At the rev-vdW-DF2 level, Al in place of one Si atom in the top plane of the Si-terminated C49-TiSi2(021) surface (axes a < c < b) (remark: the real surface would probably be partly covered by its own adatoms; metastable, as the impurity lies lower away from the site) shows a vertical position of Al above the clean surface's outermost atoms of 0.26 Å, an off-centre displacement of the aluminum atom of 0.26 Å, a minimum Al–Si interatomic distance of 2.50 Å, a minimum Al–Ti interatomic distance of 2.79 Å, a net charge on aluminum (Bader partitioning) of 0.23 e and a largest atomic displacement in the host lattice of 0.10 Å.
According to rev-vdW-DF2, aluminum replacing one host atom in the outermost plane of the molybdenum (110) surface has a vertical position of Al above the clean surface's outermost atoms of 0.18 Å, an off-centre displacement of the aluminum atom of 0.18 Å, a minimum Al–Mo interatomic distance of 2.80 Å, a net charge on aluminum (Bader partitioning) of 0.51 e and a largest atomic displacement in the host lattice of 0.08 Å.
According to rev-vdW-DF2, Al in place of one Pt atom 2.3 Å below the Pt(111) surface has a vertical position of Al above the clean surface's outermost atoms of -2.21 Å, an off-centre displacement of the aluminum atom of 0.10 Å, a minimum Al–Pt interatomic distance of 2.68 Å, a net charge on aluminum (Bader partitioning) of 2.12 e and a largest atomic displacement in the host lattice of 0.09 Å.
According to rev-vdW-DF2, one aluminum atom incorporated on the nickel sublattice of NiSi at 1.7 Å below the Ni/Si-terminated (111) face (lattice parameters b < a < c) (remark: metastable, as a structure with a displaced host atom lies lower) has a vertical position of Al above the clean surface's outermost atoms of -1.49 Å, an off-centre displacement of the aluminum atom of 0.29 Å, a minimum Al–Si interatomic distance of 2.44 Å, a minimum Al–Ni interatomic distance of 2.50 Å, a net charge on aluminum (Bader partitioning) of 1.74 e and a largest atomic displacement in the host lattice of 0.51 Å.
According to rev-vdW-DF2, one aluminum atom incorporated substitutionally on the silicon sublattice of tetragonal MoSi2 at 4.5 Å below the Mo/Si-terminated (110) surface has a vertical position of Al above the clean surface's outermost atoms of -4.54 Å, an off-centre displacement of the aluminum atom of 0.03 Å, a minimum Al–Si interatomic distance of 2.60 Å, a minimum Al–Mo interatomic distance of 2.65 Å, a net charge on aluminum (Bader partitioning) of 1.69 e and a largest atomic displacement in the host lattice of 0.06 Å.
At the rev-vdW-DF2 level, Al_Zr in ZrSi2(021) (Si-terminated, site depth 4.6 Å) (axes c < a < b) (remark: metastable, as a structure with a displaced host atom lies lower) shows a vertical position of Al above the clean surface's outermost atoms of -4.51 Å, an off-centre displacement of the aluminum atom of 0.29 Å, a minimum Al–Si interatomic distance of 2.61 Å, a net charge on aluminum (Bader partitioning) of 1.53 e and a largest atomic displacement in the host lattice of 0.11 Å.
At the rev-vdW-DF2 level, one Al atom filling a monovacancy 4.6 Å beneath the Ta(110) surface shows a vertical position of Al above the clean surface's outermost atoms of -4.58 Å, an off-centre displacement of the aluminum atom of 0.01 Å, a minimum Al–Ta interatomic distance of 2.88 Å, a net charge on aluminum (Bader partitioning) of 0.05 e and a largest atomic displacement in the host lattice of 0.04 Å.
At the rev-vdW-DF2 level, Al in place of one Co atom 0.2 Å below the Al/Co-terminated CoAl(110) surface shows a vertical position of Al above the clean surface's outermost atoms of 0.31 Å, an off-centre displacement of the aluminum atom of 0.52 Å, a distance from the Al atom to its nearest Al neighbor of 2.61 Å, a minimum Al–Co interatomic distance of 2.68 Å, a net charge on aluminum (Bader partitioning) of 0.27 e and a largest atomic displacement in the host lattice of 0.21 Å.